CoNi2Al in R-3m, No. 166 was studied in LDA, where its net magnetic moment μ equals 0.50 μB/atom.

Experimentally, In2O3 (Ia-3) has a formation enthalpy of -930.9 kJ/mol (298 K). Within RPBE+D3, indium(III) oxide in R-3, No. 148 is found to have a formation enthalpy of -1.45 eV atom⁻¹.